First-principles data

Crystal, Space group, System, Theory, Result
TaWMo2Ge4Si4, "Imm2, #44", -, BLYP, density of states N(E) averaged over approximately EF ± 0.4 eV 0.282 states/eV per atom
BaFeP, "P4/nmm, #129", "point defect V_P[0], 24-atom cell", TM, density of states N(E) averaged over approximately EF ± 0.4 eV 0.777 states/eV per atom; spin polarization ratio near the Fermi energy -9.89 %; total spin moment ms of the cell 5.131 μB; largest atomic spin magnetic moment 1.699 μB